First-principles data

Pd₂Cu₂Sn (C2/m, #12) by r2SCAN -> N(E) within ~0.4 eV of EF 0.379 states/eV per atom
Ni₂Si (dinickel silicide) (P4/nmm, #129), (100) face, slab thickness = 11.9 Å by HSE03 -> vacuum work function 4.71 eV; vs expt.: Ni2Si (Pnma): work function = 4.9 eV
YSc₃In₂N₆ (C2, #5) by HSE06 -> theoretical widest band gap in the vicinity of the Fermi level 2.621 eV, theoretical gap between the highest occupied and lowest unoccupied levels 2.621 eV
La₂ScRh₄Si₃ (C222, #21), Ag_Rh (site 2 of 3), 1 of 12 replaced by r2SCAN -> lattice constant a 5.910 Å, unit cell dimension b 5.895 Å, lattice parameter c 10.62 Å, average bond length at the dopant site (4 nearest neighbors) 2.555 Å, volumetric strain based on volume per atom 1.017 %
(001) ScVO₃ surface (Pnma, #62), slab thickness = 10.0 Å by r2SCAN -> specific surface energy 1.77 J m-2
EuCrO4 (I41/amd), (100) surface, 3.6 Å film by r2SCAN -> vacuum work function 4.38 eV
Sr₂ZnAl₃ (Cm, #8), Ca_Sr (site 2 of 2), 1 of 8 replaced by HSE06 -> N(E) within ~0.4 eV of EF 0.357 states/eV per atom
(100) Ti₂Nb₃Ru₅ surface (C2/m, #12), slab thickness = 19.4 Å by optB88-vdW -> vacuum work function 4.18 eV
CoSn4 (Ccce), (010) surface, 5.7 Å film by PBEsol -> vacuum work function 4.15 eV
Ti₇GaN₂ (Fm3̄m, #225), P_N, 1 of 8 replaced by HSE12 (remark: doubtful: the average over energy may be far from the value at the Fermi level itself, and can even change the other way) -> N(E) within ~0.4 eV of EF 0.586 states/eV per atom
(100) HfTi₃P₂ surface (I4mm, #107), slab thickness = 3.6 Å by r2SCAN -> average distance from each atom to its closest neighbor 2.497 Å, film thickness (nucleus to nucleus) 2.165 Å, smallest interatomic separation 2.379 Å
AlOCl (aluminum oxychloride) (Pca2₁, #29), two-dimensional crystal, 2 ML by LDA -> theoretical band gap 4.00 eV
(311) γ′-trinickel aluminide surface, slab thickness = 5.3 Å by PBEsol -> net spin moment 0.18 μB per atom
SrMgP2O7 (C2) by HLE16 -> average electronic part of the relative permittivity 2.451, n_avg (long-wavelength limit, mean over directions) 1.565
Ca₅Ir₃O₁₂ (P6̄2m, #189) by BLYP -> N(E) within ~0.4 eV of EF 0.543 states/eV per atom
RuB₂ (ruthenium diboride) (Pmmn, #59), C_B, 1 of 16 replaced by HISS -> N(E) within ~0.4 eV of EF 0.160 states/eV per atom
SnGeSi (I-4m2) by r2SCAN -> lattice constant a 4.164 Å, lattice parameter c 17.71 Å
stannite Cu₂HgSnTe₄, Mo_Sn, 1 of 4 replaced by LDA (remark: doubtful: it includes the strain energy of another functional's geometry) -> ΔE_sub 1.89 eV
FrRbK2BrCl3 (Pm) by PBEsol -> average electronic part of the relative permittivity 2.526, n_avg (long-wavelength limit, mean over directions) 1.589
(112̄0) Ti₃AgS₆ surface (R3̄, #148), slab thickness = 11.7 Å by HSE06 -> vacuum work function 5.41 eV
Al2BAs3 (I-4m2), (100) surface, 3.8 Å film by HSE06 -> theoretical band gap 1.89 eV
CdS (cadmium sulfide) (R3m, #160) by HSE06 -> enthalpy of formation -0.79 eV atom⁻¹; vs expt.: CdS (P63mc): formation enthalpy = -161.9 kJ/mol, or -0.839 eV/atom (single crystal, 298 K)
(100) TiSiC₂ surface (P4̄m2, #115), slab thickness = 7.9 Å by HSE12s -> ionization energy 4.74 eV
(110) Hf₄PdCu surface (P4/mmm, #123), slab thickness = 6.7 Å by r2SCAN+D3(BJ)-ATM -> specific surface energy 2.21 J m-2